Simulation summary

r2SCAN gives a random substitutional alloy of Cu₂Cd₀.₇₅Mg₀.₂₅SiSe₄ (Pmn2₁) an enthalpy of mixing of 0.2 meV atom⁻¹, a regular-solution coefficient of the mixing energy of 0.010 eV per shared site, a crystal density of 5.23 g cm⁻³ and a relative excess volume V^E/V_Vegard of 0.0 %.

r2SCAN with HSE06 band edges predicts that Te on Sb's site in SrCuSbOSe2 (P21/m) has a number of unpaired spins in charge state +1 of 0.00, a number of unpaired spins in charge state 0 of 1, a number of unpaired spins in charge state -1 of 0.00 and a number of unpaired spins in charge state -3 of 0.00.

r2SCAN with HSE06 band edges gives a H interstitial defect in MgCrO₄ (magnesium chromate) (Cmcm) (in equilibrium with the phases into which the crystal would decompose) a midgap formation energy of 0.39 eV.

r2SCAN predicts that Na2ZrSe3 (C2/m) has a formation energy of -1.5 eV per atom.

HSE06 predicts that a Zn atom occupying an Al lattice site paired with a Zn atom occupying an Al lattice site in α-aluminum oxide (R3̄c) has a pair binding energy (positive = bound) for (Zn_Al–Zn_Al)²⁺ formed from Zn_Al⁺ + Zn_Al⁺ of -0.10 eV, a pair binding energy (positive = bound) for (Zn_Al–Zn_Al)⁺ formed from Zn_Al⁰ + Zn_Al⁺ of 0.22 eV, a pair binding energy (positive = bound) for (Zn_Al–Zn_Al)⁰ formed from Zn_Al⁰ + Zn_Al⁰ of 0.24 eV, a pair binding energy (positive = bound) for (Zn_Al–Zn_Al)⁻ formed from Zn_Al⁻ + Zn_Al⁰ of 0.24 eV and a pair binding energy (positive = bound) for (Zn_Al–Zn_Al)²⁻ formed from Zn_Al⁻ + Zn_Al⁻ of -0.46 eV.

r2SCAN predicts that a (001) slab of AuY (Cmcm) (AuY termination above AuY) has a work function Φ of 3.4 eV.

HSE06 gives a Cr atom occupying a Sn lattice site in SnTiCa₂Si₂O₁₀ (P1̄) an ε(0/+) − Ev of 1.45 eV, a donor ionization energy (0/+) of 3.59 eV, an acceptor ionization energy (−/0) of 2.21 eV and an Ec − ε(−/0) of 2.84 eV.

r2SCAN predicts that a (111) slab of InNbRu₂ (Fm3̄m) (a half layer of In termination above Ru) has an isotropic part of the surface stress tensor (positive for tension) of 3.3 N/m.

r2SCAN with HSE06 band edges gives Rh on Y's site in La2YRhO6 (P21/c) (in the growth that favours it most) (remark: further charges may be stable) a defect formation energy of the 0 charge state for EF at the valence band edge of 0.05 eV, a defect formation energy of the -1 charge state for EF at the valence band edge of 2.15 eV and a defect formation energy of the -2 charge state for EF at the valence band edge of 4.41 eV.

PBE0 gives a C atom occupying an O lattice site paired with a Mg atom occupying a Ga lattice site in β-gallium(III) oxide a pair binding energy (positive = bound) for (C_O–Mg_Ga)²⁺ formed from C_O³⁺ + Mg_Ga⁻ of 1.13 eV, a pair binding energy (positive = bound) for (C_O–Mg_Ga)⁰ formed from C_O⁺ + Mg_Ga⁻ of 0.41 eV, a pair binding energy (positive = bound) for (C_O–Mg_Ga)⁻ formed from C_O⁰ + Mg_Ga⁻ of -1.06 eV and a pair binding energy (positive = bound) for (C_O–Mg_Ga)²⁻ formed from C_O⁻ + Mg_Ga⁻ of -1.19 eV.

r2SCAN with HSE06 band edges gives a F atom occupying an O lattice site in In₂TiO₅ (indium titanate) (Pnma) (site 4c at 0.37 0.25 0.15, in the growth that favours it most) a midgap formation energy of -1.30 eV.

r2SCAN gives a (100) slab of Ti₄P₃ (I4̄3d) (a half layer of P termination above 2 Ti) a γ_surf of 1.6 J m⁻².